Calculations on the reaction 1/2 [RuCl2(CO)3]2(g) + 2 HI(g) → Ru(s) + 3 CO(g) + I2(g) + 2 HCl(g) with RPBE//rev-vdW-DF2 (remark: this method missed its lab check, putting depositions too far uphill) yield a ΔEel for the reaction of 2.71 eV, a free energy of reaction, ΔGr, at 200 °C and a partial pressure of 1 bar for each gas of 0.15 eV, a free energy of reaction, ΔGr, at 300 °C and a partial pressure of 1 bar for each gas of -0.35 eV and a free energy of reaction, ΔGr, at 400 °C and a partial pressure of 1 bar for each gas of -0.84 eV.
Calculations on electron-attachment-induced CO loss from gas-phase MnI(CO) giving MnI⁻ with r2SCAN-D4//ωB97X-D3(BJ) (remark: not checked against measurements) yield a thermochemical threshold at 0 K of -0.27 eV.
With LAK on r2SCAN geometries, we obtain for a Zn atom (neighbours O at 1.87, 1.91 and 1.96 Å; nearest metal Ga at 3.02 Å; 2.51 Å from the defect) at an O vacancy holding one H (charge 0; as H on metal; the missing O was bonded to 2 Ga and 1 Zn; nearest metals Ga at 1.9 Å, Zn at 2.5 Å, Ga at 2.7 Å, Zn at 3.1 Å and Zn at 3.2 Å) in amorphous In-Ga-Zn oxide (In:Ga:Zn = 1:1:2) (remark: not checked against measurements; a learned potential made the glass; the isotropic part lacks core polarization; this form is never the stable one in HSE06) an isotropic value of the ⁶⁷Zn hyperfine A tensor of 13.9 MHz, a ⁶⁷Zn HFC tensor principal value of least magnitude of 10.0 MHz, a ⁶⁷Zn HFC tensor principal value of intermediate magnitude of 11.9 MHz and a ⁶⁷Zn hyperfine tensor eigenvalue of greatest magnitude of 19.7 MHz.
Calculations on a substitutional La impurity at the Hf site (La_Hf) in HfO2 (P42/nmc) with DFT-r2SCAN (remark: this charge state isn't settled) yield a closest lanthanum–oxygen distance, charge state +1 of 2.32 angstrom, an off-center distance of the La dopant, charge state +1 of 0.07 angstrom, a closest lanthanum–oxygen distance, charge state -2 of 2.36 angstrom and an off-center distance of the La dopant, charge state -2 of 0.07 angstrom.
Calculations on MoF5 adsorbed on Si-terminated Mo5Si3(110) with rev-vdW-DF2 (remark: this method missed its lab check on binding energies; some starts fell apart, so it may be short-lived) yield a Gibbs adsorption energy within the harmonic approximation at 200 °C and 10 Pa of -1.09 eV, a Gibbs adsorption energy within the harmonic approximation at 300 °C and 10 Pa of -0.78 eV and a Gibbs adsorption energy within the harmonic approximation at 400 °C and 10 Pa of -0.48 eV.
With transition-state theory on HSE06-D3(BJ)//r2SCAN+rVV10, we obtain for the reaction Si2H6(g) → Si2H5* + H* (dissociative adsorption) at two top atoms that surface each other across a trough (bare Si and bare Si) on H-terminated Si(110) except at the reaction site (1.25 nm² supercell) (remark: r2SCAN+rVV10 missed its lab check on barriers; a barrierless path may exist) a lg(k/s⁻¹), adsorbed state → TS, at 1000 °C of 11.5.
With transition-state theory on r2SCAN+rVV10 (no better than guessing on published processes), we obtain for the initial uptake of tricarbonyl(trimethylenemethane)ruthenium after the inhibitor butylamine (100 Pa; a layer with a one-molecule gap in each cell wherever it stays) on uncovered TiN(100) compared with amorphous SiO2 having an OH density of 4.1 nm⁻² (precursor gas at 10 Pa) (remark: this method missed its lab check on sticking probabilities; first steps on ideal surfaces, not a film's selectivity; one patch of a glass that a learned potential made; the reference surface relaxed to a lower form; the slab has a lower form; this approach missed its lab check on selectivity; uptake on TiN(100) is rough) a log10 of the uptake rate ratio, TiN(100) versus SiO2, 150 °C of -18.6.
Calculations on the gas-phase DEA reaction e⁻ + PtH → Pt + H⁻ with B2GP-PLYP-D3(BJ)//ωB97X-D3(BJ) (remark: not checked against measurements; a ground state's spin is unsure) yield a thermochemical threshold at 0 K of 2.87 eV.
With RPBE, we obtain for a carbon dangling bond with three silicon back bonds near the interface between SiO2 and the polar surfaces of 4H-SiC (0.8 Å into the 4H-SiC from interface 2, the C face, (000-1), of 4H-SiC against SiO2, total charge 0, reaction: C-H + H2O → C-OH + H2) (remark: one path at one site in one model; not checked against measurements) a TS energy vs. isolated neutral passivated site + H2O(g) of 6.55 eV and an energy of the final state with respect to the neutral passivated site alone and a free H2O molecule of 2.87 eV.
Calculations on gaseous TaHCl (name: chlorohydridotantalum) with B2GP-PLYP-D3(BJ)//ωB97X-D3(BJ) (remark: the doublet is spin-contaminated, so the true gap may differ much; a ground state's spin is unsure) yield an electronic spin-state splitting E_doublet − E_quartet of 0.16 eV.
With RPBE, we obtain for S replacing Si at the coincidence heterointerface of the tetragonal polymorph of MoSi2, (110) face, and the N-terminated (0001) face of WC-prototype TaN (1 solute per 0.71 nm², 4:9 surface unit cell match, twist angle 0.1°, TaN strain 2.8% and 2.5%) (remark: the same calculation in r2SCAN missed its lab check; an idealized interface, with no sites tried inside the TaN; the fracture surfaces are metastable) a Rice-Wang embrittlement energy per solute atom, signed negative for embrittlers and positive for cohesion enhancers, solute ending up on the MoSi2 fracture surface of -2.87 eV.
Calculations on GaN (wurtzite), Mg content 8.33% and Ti content 8.33% of cation sites (zero stress, single Ga40Mg4Ti4N48 SQS, homogeneous polarization switching via the nonpolar h-BN-like phase) with r2SCAN+rVV10 (remark: this method missed its lab check; real films switch at far lower fields) yield an intrinsic coercive field for forward switching, from the steepest slope of the energy path of 33.2 MV/cm and an intrinsic Ec from the steepest slope of the path (backward) of 32.0 MV/cm.